Computed values

hexagonal Pt3In2 in P63/mmc, No. 194
functional: optB88-vdW
remark: doubtful
density of states within about 0.4 eV of the Fermi energy: 0.226 states/eV per atom

Cu2GeTe3 in P1, neutral Te-on-Ge antisite (site 3 of 4), 24-atom cell, from the pure elements
functional: mBEEF
remark: doubtful: it includes the strain energy of another functional's geometry
ΔE_f: 1.2 eV

monoclinic Pb2ZnO2Cl2 in C2/m, No. 12
functional: rev-vdW-DF2
average electron effective mass: 0.47 mₑ

hexagonal Ti2Ta in P6/mmm, No. 191, (10-11) slab, d_slab = 9.1 Å
functional: HSE06
remark: doubtful: it includes the strain energy of another functional's geometry
surface formation energy: 2.4 J m⁻²

CrCuAl2 in P4/mmm, Ti substituting for Cr, 1 in 8
functional: PBEsol
density of states within about 0.4 eV of the Fermi energy: 0.516 states/eV per atom
spin polarization P close to the Fermi level: 10.08 %
cell spin magnetic moment: 8.1 μ_B
highest spin magnetic moment among all atomic sites: 1.666 μ_B

MgSc4PtCu2 in R-3m, neutral Cu vacancy, 32-atom cell, from the pure elements
functional: r²SCAN-L
remark: doubtful: it includes the strain energy of another functional's geometry
ΔE_f: 1.3 eV

tetragonal La2Pd3AlSi4 in P-4m2, No. 115, neutral H in an interstitial position, 40-atom supercell
functional: HISS
density of states within about 0.4 eV of the Fermi energy: 0.245 states/eV per atom

monoclinic Ta4Mo2C5 in C2, No. 5
functional: HSE06
density of states within about 0.4 eV of the Fermi energy: 0.318 states/eV per atom

tetragonal V2Mn3Al in P4/mmm, No. 123
functional: PBEsol
speed of sound (shear waves, polycrystal): 3.853 km/s
Debye temperature from elastic constants: 563.5 K

WSi2C3, thin film exposing the (010) face, roughly 14 angstroms thick, using the ordered phase's crystallographic axes, outermost carbon atoms replaced by tin
functional: PBEsol
density of states within about 0.2 eV of the Fermi energy: 0.353 states/eV per atom

monoclinic Mg3Sn2ZnO6 in Pm, No. 6, N replacing O (next to 1 Mg and 3 Sn), 1 in every 24 substituted
functional: r²SCAN+D3(BJ)
ΔE_sub: 4.2 eV

orthorhombic Cs2Li4AsSb in Pmm2, No. 25, neutral O in an interstitial position, 32-atom supercell
functional: SOGGA
calculated largest E_g near the Fermi energy: 0.903 eV
calculated HOMO-LUMO energy gap ΔE_HL: 0.903 eV

monoclinic Nb4VC5 in C2/m, No. 12
functional: HISS
density of states within about 0.4 eV of the Fermi energy: 0.242 states/eV per atom

tetragonal Ag2FeCuAs2O8 in P-4, No. 81
functional: PET-OMat-S (machine-learned potential)
remark: doubtful: it relaxed to a cell whose proportions differ from the given one's by over 8%
Debye temperature from elastic constants: 238.2 K

tetragonal Hf5Fe2Au in I4/mcm, No. 140, neutral Au vacancy, 32-atom supercell
functional: HSEsol
density of states within about 0.4 eV of the Fermi energy: 0.638 states/eV per atom

RuCu8 in C2/m
functional: r2SCAN
calculated band-gap energy: 0.0 eV